Calculations on p-type carriers in NaCl-type SmBi with r2SCAN + SOC (remark: The undoped crystal's own electrons and holes change the coefficient by 10 μV/K or more up to 10²¹ per cm³ at 300 K, up to 10²¹ at 600 K and up to 10²¹ at 900 K, and the second set's often at heavier doping and lower temperature too. Those values, of which some even have their sign reversed, hang on the overlap, and on giving electrons and holes the same relaxation time. r2SCAN can close a real gap. In the DFT code and without spin-orbit coupling, HSE06 gives these bands no gap) yield a Seebeck coefficient at 300 K and a carrier concentration of 1e+18 cm⁻³ of -9 μV K⁻¹, a Seebeck coefficient at 300 K and a carrier concentration of 1e+19 cm⁻³ of -9 μV K⁻¹, a Seebeck coefficient at 300 K and a carrier concentration of 1e+20 cm⁻³ of -8 μV K⁻¹ and a Seebeck coefficient at 300 K and a carrier concentration of 1e+21 cm⁻³ of 1 μV K⁻¹.
With r2SCAN + SOC, we obtain for p-type carriers in CaCuScSeS₂ (Cmcm, no. 63) (remark: The undoped crystal's own electrons and holes change the coefficient by 10 μV/K or more up to 10¹⁸ per cm³ at 900 K, and the second set's often at heavier doping and lower temperature too. Those values hang on the gap, and on giving electrons and holes the same relaxation time. r2SCAN usually makes a gap too narrow. HSE06 gives these bands a gap of 1.64 eV) a Seebeck coefficient at 300 K and a carrier concentration of 1e+18 cm⁻³ of 532 μV K⁻¹, a Seebeck coefficient at 300 K and a carrier concentration of 1e+19 cm⁻³ of 338 μV K⁻¹, a Seebeck coefficient at 300 K and a carrier concentration of 1e+20 cm⁻³ of 172 μV K⁻¹ and a Seebeck coefficient at 300 K and a carrier concentration of 1e+21 cm⁻³ of 62 μV K⁻¹.
With r2SCAN + SOC, we obtain for p-type carriers in cubic ZnZrF₆ a Seebeck coefficient at 300 K and a carrier concentration of 1e+18 cm⁻³ of 779 μV K⁻¹, a Seebeck coefficient at 300 K and a carrier concentration of 1e+19 cm⁻³ of 581 μV K⁻¹, a Seebeck coefficient at 300 K and a carrier concentration of 1e+20 cm⁻³ of 382 μV K⁻¹ and a Seebeck coefficient at 300 K and a carrier concentration of 1e+21 cm⁻³ of 185 μV K⁻¹.
With r2SCAN + SOC, we obtain for p-type carriers in CaPdTeO₆ (P3̄1c, no. 163) (remark: The holes are so heavy that they may hop rather than move in bands, which the calculation assumes) a Seebeck coefficient at 300 K and a carrier concentration of 1e+18 cm⁻³ of 761 μV K⁻¹, a Seebeck coefficient at 300 K and a carrier concentration of 1e+19 cm⁻³ of 563 μV K⁻¹, a Seebeck coefficient at 300 K and a carrier concentration of 1e+20 cm⁻³ of 365 μV K⁻¹ and a Seebeck coefficient at 300 K and a carrier concentration of 1e+21 cm⁻³ of 173 μV K⁻¹.
With r2SCAN + SOC, we obtain for p-type carriers in RbSb₂ (C2/m, no. 12) (remark: The undoped crystal's own electrons and holes change the coefficient by 10 μV/K or more up to 10¹⁸ per cm³ at 600 K and up to 10¹⁹ at 900 K, and the second set's often at heavier doping and lower temperature too. Those values, of which some even have their sign reversed, hang on the gap, and on giving electrons and holes the same relaxation time. r2SCAN usually makes a gap too narrow. HSE06 gives these bands a gap of 0.83 eV) a Seebeck coefficient at 300 K and a carrier concentration of 1e+18 cm⁻³ of 451 μV K⁻¹, a Seebeck coefficient at 300 K and a carrier concentration of 1e+19 cm⁻³ of 258 μV K⁻¹, a Seebeck coefficient at 300 K and a carrier concentration of 1e+20 cm⁻³ of 96 μV K⁻¹ and a Seebeck coefficient at 300 K and a carrier concentration of 1e+21 cm⁻³ of 25 μV K⁻¹.
With r2SCAN + SOC, we obtain for conduction electrons in Ag₂GeTeO₆ (R3, no. 146) (remark: The undoped crystal's own electrons and holes change the coefficient by 10 μV/K or more up to 10¹⁸ per cm³ at 900 K, and the second set's often at heavier doping and lower temperature too. Those values hang on the gap, and on giving electrons and holes the same relaxation time. r2SCAN usually makes a gap too narrow. HSE06 gives these bands a gap of 1.97 eV) a Seebeck coefficient at 300 K and a carrier concentration of 1e+18 cm⁻³ of -330 μV K⁻¹, a Seebeck coefficient at 300 K and a carrier concentration of 1e+19 cm⁻³ of -149 μV K⁻¹ and a Seebeck coefficient at 300 K and a carrier concentration of 1e+20 cm⁻³ of -41 μV K⁻¹.
With r2SCAN + SOC, we obtain for holes in CsAl(NH2)4 (P4/n) (remark: The holes are so heavy that they may hop rather than move in bands, which the calculation assumes) a Seebeck coefficient at 300 K and a carrier concentration of 1e+18 cm⁻³ of 777 μV K⁻¹, a Seebeck coefficient at 300 K and a carrier concentration of 1e+19 cm⁻³ of 579 μV K⁻¹, a Seebeck coefficient at 300 K and a carrier concentration of 1e+20 cm⁻³ of 381 μV K⁻¹ and a Seebeck coefficient at 300 K and a carrier concentration of 1e+21 cm⁻³ of 182 μV K⁻¹.
With r2SCAN + SOC, we obtain for p-type carriers in ordered In₀.₅Al₀.₅Se (I4/mcm, no. 140) (remark: The undoped crystal's own electrons and holes change the coefficient by 10 μV/K or more up to 10²¹ per cm³ at 300 K, up to 10²¹ at 600 K and up to 10²¹ at 900 K, and the second set's often at heavier doping and lower temperature too. Those values, of which some even have their sign reversed, hang on the overlap, and on giving electrons and holes the same relaxation time. r2SCAN can close a real gap. HSE06 gives these bands no gap) a Seebeck coefficient at 300 K and a carrier concentration of 1e+18 cm⁻³ of -1 μV K⁻¹, a Seebeck coefficient at 300 K and a carrier concentration of 1e+19 cm⁻³ of 0 μV K⁻¹, a Seebeck coefficient at 300 K and a carrier concentration of 1e+20 cm⁻³ of 3 μV K⁻¹ and a Seebeck coefficient at 300 K and a carrier concentration of 1e+21 cm⁻³ of 32 μV K⁻¹.
With r2SCAN + SOC, we obtain for p-type carriers in ScRh₃C (Pm3̄m, no. 221) (remark: The undoped crystal's own electrons and holes change the coefficient by 10 μV/K or more up to 10²⁰ per cm³ at 300 K, up to 10²¹ at 600 K and up to 10²¹ at 900 K, and the second set's often at heavier doping and lower temperature too. Those values hang on the overlap, and on giving electrons and holes the same relaxation time. r2SCAN can close a real gap. HSE06 gives these bands no gap) a Seebeck coefficient at 300 K and a carrier concentration of 1e+18 cm⁻³ of 2 μV K⁻¹, a Seebeck coefficient at 300 K and a carrier concentration of 1e+19 cm⁻³ of 4 μV K⁻¹, a Seebeck coefficient at 300 K and a carrier concentration of 1e+20 cm⁻³ of 32 μV K⁻¹ and a Seebeck coefficient at 300 K and a carrier concentration of 1e+21 cm⁻³ of 91 μV K⁻¹.
Calculations on conduction electrons in marcasite-type FeSe₂ (Pnnm, no. 58) with r2SCAN + SOC (remark: The undoped crystal's own electrons and holes change the coefficient by 10 μV/K or more up to 10¹⁸ per cm³ at 600 K and up to 10¹⁹ at 900 K, and the second set's often at heavier doping and lower temperature too. Those values hang on the gap, and on giving electrons and holes the same relaxation time. r2SCAN usually makes a gap too narrow) yield a Seebeck coefficient at 300 K and a carrier concentration of 1e+18 cm⁻³ of -638 μV K⁻¹, a Seebeck coefficient at 300 K and a carrier concentration of 1e+19 cm⁻³ of -441 μV K⁻¹, a Seebeck coefficient at 300 K and a carrier concentration of 1e+20 cm⁻³ of -255 μV K⁻¹ and a Seebeck coefficient at 300 K and a carrier concentration of 1e+21 cm⁻³ of -116 μV K⁻¹.
With r2SCAN + SOC, we obtain for holes in As2Se3 (P-3m1) (remark: The undoped crystal's own electrons and holes change the coefficient by 10 μV/K or more up to 10¹⁸ per cm³ at 600 K and up to 10¹⁹ at 900 K, and the second set's often at heavier doping and lower temperature too. Those values, of which some even have their sign reversed, hang on the gap, and on giving electrons and holes the same relaxation time. r2SCAN usually makes a gap too narrow. HSE06 gives these bands a gap of 0.83 eV) a Seebeck coefficient at 300 K and a carrier concentration of 1e+18 cm⁻³ of 585 μV K⁻¹, a Seebeck coefficient at 300 K and a carrier concentration of 1e+19 cm⁻³ of 388 μV K⁻¹, a Seebeck coefficient at 300 K and a carrier concentration of 1e+20 cm⁻³ of 201 μV K⁻¹ and a Seebeck coefficient at 300 K and a carrier concentration of 1e+21 cm⁻³ of 72 μV K⁻¹.
Calculations on conduction electrons in CaGa₂As₂ (R3̄m, no. 166) with HSE06 + SOC yield a Seebeck coefficient at 300 K and a carrier concentration of 1e+18 cm⁻³ of -402 μV K⁻¹, a Seebeck coefficient at 300 K and a carrier concentration of 1e+19 cm⁻³ of -213 μV K⁻¹, a Seebeck coefficient at 300 K and a carrier concentration of 1e+20 cm⁻³ of -74 μV K⁻¹ and a Seebeck coefficient at 300 K and a carrier concentration of 1e+21 cm⁻³ of -39 μV K⁻¹.
Calculations on p-type carriers in LaZn₂PN₄ (I4̄2m, no. 121) with r2SCAN + SOC yield a Seebeck coefficient at 300 K and a carrier concentration of 1e+18 cm⁻³ of 548 μV K⁻¹, a Seebeck coefficient at 300 K and a carrier concentration of 1e+19 cm⁻³ of 352 μV K⁻¹, a Seebeck coefficient at 300 K and a carrier concentration of 1e+20 cm⁻³ of 181 μV K⁻¹ and a Seebeck coefficient at 300 K and a carrier concentration of 1e+21 cm⁻³ of 108 μV K⁻¹.
With r2SCAN + SOC, we obtain for electrons in BaGe6N8 (Imm2) a Seebeck coefficient at 300 K and a carrier concentration of 1e+18 cm⁻³ of -563 μV K⁻¹, a Seebeck coefficient at 300 K and a carrier concentration of 1e+19 cm⁻³ of -367 μV K⁻¹, a Seebeck coefficient at 300 K and a carrier concentration of 1e+20 cm⁻³ of -187 μV K⁻¹ and a Seebeck coefficient at 300 K and a carrier concentration of 1e+21 cm⁻³ of -53 μV K⁻¹.
With r2SCAN + SOC, we obtain for conduction electrons in γ-KNO₃ a Seebeck coefficient at 300 K and a carrier concentration of 1e+18 cm⁻³ of -643 μV K⁻¹, a Seebeck coefficient at 300 K and a carrier concentration of 1e+19 cm⁻³ of -446 μV K⁻¹, a Seebeck coefficient at 300 K and a carrier concentration of 1e+20 cm⁻³ of -252 μV K⁻¹ and a Seebeck coefficient at 300 K and a carrier concentration of 1e+21 cm⁻³ of -89 μV K⁻¹.
With HSE06 + SOC, we obtain for conduction electrons in Ge₂SiS₆ (Ibam, no. 72) a Seebeck coefficient at 300 K and a carrier concentration of 1e+18 cm⁻³ of -551 μV K⁻¹, a Seebeck coefficient at 300 K and a carrier concentration of 1e+19 cm⁻³ of -356 μV K⁻¹, a Seebeck coefficient at 300 K and a carrier concentration of 1e+20 cm⁻³ of -179 μV K⁻¹ and a Seebeck coefficient at 300 K and a carrier concentration of 1e+21 cm⁻³ of -43 μV K⁻¹.
Calculations on conduction electrons in PdSeO₃ (C2/m, no. 12) with HSE06 + SOC yield a Seebeck coefficient at 300 K and a carrier concentration of 1e+18 cm⁻³ of -555 μV K⁻¹, a Seebeck coefficient at 300 K and a carrier concentration of 1e+19 cm⁻³ of -358 μV K⁻¹, a Seebeck coefficient at 300 K and a carrier concentration of 1e+20 cm⁻³ of -170 μV K⁻¹ and a Seebeck coefficient at 300 K and a carrier concentration of 1e+21 cm⁻³ of -37 μV K⁻¹.
With r2SCAN + SOC, we obtain for conduction electrons in ZnAl₂SeS₃ (P1, no. 1) a Seebeck coefficient at 300 K and a carrier concentration of 1e+18 cm⁻³ of -389 μV K⁻¹, a Seebeck coefficient at 300 K and a carrier concentration of 1e+19 cm⁻³ of -203 μV K⁻¹, a Seebeck coefficient at 300 K and a carrier concentration of 1e+20 cm⁻³ of -94 μV K⁻¹ and a Seebeck coefficient at 300 K and a carrier concentration of 1e+21 cm⁻³ of -35 μV K⁻¹.
With r2SCAN + SOC, we obtain for conduction electrons in SrHCl (P4/nmm, no. 129) a Seebeck coefficient at 300 K and a carrier concentration of 1e+18 cm⁻³ of -419 μV K⁻¹, a Seebeck coefficient at 300 K and a carrier concentration of 1e+19 cm⁻³ of -227 μV K⁻¹ and a Seebeck coefficient at 300 K and a carrier concentration of 1e+20 cm⁻³ of -76 μV K⁻¹.
Calculations on p-type carriers in Ba₇In₂Se₆F₈ (C2/m, no. 12) with HSE06 + SOC yield a Seebeck coefficient at 300 K and a carrier concentration of 1e+18 cm⁻³ of 538 μV K⁻¹, a Seebeck coefficient at 300 K and a carrier concentration of 1e+19 cm⁻³ of 340 μV K⁻¹, a Seebeck coefficient at 300 K and a carrier concentration of 1e+20 cm⁻³ of 146 μV K⁻¹ and a Seebeck coefficient at 300 K and a carrier concentration of 1e+21 cm⁻³ of 55 μV K⁻¹.
With HSE06 + SOC, we obtain for electrons in AgHg2BS4 (Pmn21) a Seebeck coefficient at 300 K and a carrier concentration of 1e+18 cm⁻³ of -268 μV K⁻¹, a Seebeck coefficient at 300 K and a carrier concentration of 1e+19 cm⁻³ of -103 μV K⁻¹ and a Seebeck coefficient at 300 K and a carrier concentration of 1e+20 cm⁻³ of -28 μV K⁻¹.
Calculations on p-type carriers in AgCuAl₂S₄ (I4̄2m, no. 121) with HSE06 + SOC yield a Seebeck coefficient at 300 K and a carrier concentration of 1e+18 cm⁻³ of 585 μV K⁻¹, a Seebeck coefficient at 300 K and a carrier concentration of 1e+19 cm⁻³ of 388 μV K⁻¹, a Seebeck coefficient at 300 K and a carrier concentration of 1e+20 cm⁻³ of 203 μV K⁻¹ and a Seebeck coefficient at 300 K and a carrier concentration of 1e+21 cm⁻³ of 78 μV K⁻¹.
With r2SCAN + SOC, we obtain for holes in Bi2OS2 (P4/nmm) (remark: The undoped crystal's own electrons and holes change the coefficient by 10 μV/K or more up to 10¹⁸ per cm³ at 600 K and up to 10¹⁹ at 900 K, and the second set's often at heavier doping and lower temperature too. Those values, of which some even have their sign reversed, hang on the gap, and on giving electrons and holes the same relaxation time. r2SCAN usually makes a gap too narrow. HSE06 gives these bands a gap of 0.64 eV) a Seebeck coefficient at 300 K and a carrier concentration of 1e+18 cm⁻³ of 490 μV K⁻¹, a Seebeck coefficient at 300 K and a carrier concentration of 1e+19 cm⁻³ of 292 μV K⁻¹, a Seebeck coefficient at 300 K and a carrier concentration of 1e+20 cm⁻³ of 101 μV K⁻¹ and a Seebeck coefficient at 300 K and a carrier concentration of 1e+21 cm⁻³ of 16 μV K⁻¹.
Calculations on holes in NaGaCl4 (P212121) with HSE06 + SOC (remark: The holes are so heavy that they may hop rather than move in bands, which the calculation assumes) yield a Seebeck coefficient at 300 K and a carrier concentration of 1e+18 cm⁻³ of 712 μV K⁻¹, a Seebeck coefficient at 300 K and a carrier concentration of 1e+19 cm⁻³ of 513 μV K⁻¹, a Seebeck coefficient at 300 K and a carrier concentration of 1e+20 cm⁻³ of 318 μV K⁻¹ and a Seebeck coefficient at 300 K and a carrier concentration of 1e+21 cm⁻³ of 138 μV K⁻¹.